Simulation summary

Crystal & System & Theory & Remark & Result \\
\hline
bare Al(111) & surface Al atom (bonded to 6 Al, and to Cl and Mo of the adsorbate; 0.3 Å above the adsorbate-free surface's top heavy atom) beside the adsorbed product of the step MoCl5 → MoCl4* + Cl*, coverage 0.91 per nm² & r2SCAN ΔSCF on r2SCAN+rVV10 geometries & its lab check passed, but had no case like this; the product may have lower forms & core-level Al 2p3/2 binding energy (from the Fermi level, calibrated to one measured line) 73.20 eV; core-level Al 2p3/2 binding-energy shift (relative to the substrate's own line) 0.54 eV; initial-state part of the Al 2p3/2 shift (relative to the substrate's own line) 0.50 eV; final-state (screening) part of the Al 2p3/2 shift (relative to the substrate's own line) 0.04 eV \\
clean α-Al2O3(0001) & surface Al atom (bonded to 3 O, and to N of the adsorbate; 0.3 Å above the adsorbate-free surface's top heavy atom) beside intact adsorbed N2H4, coverage 0.73 × 10¹⁴ cm⁻² & r2SCAN ΔSCF on r2SCAN+rVV10 geometries & its calibration, in a metal, may not carry over & core-level Al 2p3/2 binding energy (from the vacuum level of the adsorbate-free surface, calibrated to one measured line) 78.30 eV \\
low-cristobalite SiO2 (101) facet terminated by single silanols at 4.9/nm² & Al atom (bonded to O and 2 C, and to O of the surface) of intact adsorbed AlMe2(OiPr), coverage 0.61 × 10¹⁴ cm⁻² & PBEsol ΔSCF on r2SCAN+rVV10 geometries & its lab check passed, but had no case like this; its calibration, in a metal, may not carry over & core-level Al 2p3/2 binding energy (from the vacuum level of the adsorbate-free surface, calibrated to one measured line) 78.78 eV \\
bare Rh(111) & Al atom (bonded to 2 Cl and C, and to 3 Rh of the surface) of intact adsorbed AlMeCl2, coverage 1.01 per nm² & r2SCAN ΔSCF on r2SCAN+rVV10 geometries & its lab check passed, but had no case like this; its calibration, in a metal, may not carry over & core-level Al 2p3/2 binding energy (from the Fermi level, calibrated to one measured line) 73.44 eV \\
NiAl(110) (clean surface) & Al atom (bonded to 2 C and Cl, and to Ni of the surface) of intact adsorbed AlMe2Cl, coverage 1.08 × 10¹⁴ cm⁻² & r2SCAN ΔSCF on r2SCAN+rVV10 geometries & its lab check passed, but had no case like this; its calibration, in a metal, may not carry over & core-level Al 2p3/2 binding energy (from the Fermi level, calibrated to one measured line) 72.49 eV \\
RuAl(110) (clean surface) & surface Al atom (bonded to 6 Ru and 3 Al, and to Cl of the adsorbate; level with the adsorbate-free surface's top heavy atom; one of 2 alike) beside reacted WCl5 (split into Cl3W (on Al and Ru) and 2 × Cl (on Al and Ru)), coverage 1.00 × 10¹⁴ cm⁻² & r2SCAN ΔSCF on r2SCAN+rVV10 geometries & its lab check passed, but had no case like this; its calibration, in a metal, may not carry over; other products may be lower & core-level Al 2p3/2 binding energy (from the Fermi level, calibrated to one measured line) 72.25 eV \\
clean (110) surface of molybdenum & Al atom (in CH3Al; bonded to C, and to 4 Mo of the surface) of reacted AlHMe2 (split into CH3Al (on Mo), H (on Mo) and CH3 (on Mo)), coverage 0.89 × 10¹⁴ cm⁻² & RPBE ΔSCF on r2SCAN+rVV10 geometries & its lab check passed, but had no case like this; its calibration, in a metal, may not carry over; other products may be lower & core-level Al 2p3/2 binding energy (from the Fermi level, calibrated to one measured line) 71.96 eV \\
AlN(10-10) (clean surface) & surface Al atom (bonded to 3 N, and to C of the adsorbate; 0.1 Å above the adsorbate-free surface's top heavy atom; one of 2 alike) beside intact adsorbed InMe3, coverage 1.08 × 10¹⁴ cm⁻² & r2SCAN ΔSCF on r2SCAN+rVV10 geometries & its lab check passed, but had no case like this; partly dissociated, with a bond stretched by over 18%; its calibration, in a metal, may not carry over; at best metastable, as a reacted form is lower & core-level Al 2p3/2 binding energy (from the vacuum level of the adsorbate-free surface, calibrated to one measured line) 77.44 eV \\
clean (110) surface of tungsten & Al atom (in C2H6Al; bonded to 2 C, and to 4 W of the surface) of the adsorbed product of the step AlMe3 → AlMe2* + Me*, coverage 0.88 × 10¹⁴ cm⁻² & PBEsol ΔSCF on r2SCAN+rVV10 geometries & its lab check passed, but had no case like this; its calibration, in a metal, may not carry over; the product may have lower forms & core-level Al 2p3/2 binding energy (from the Fermi level, calibrated to one measured line) 72.26 eV \\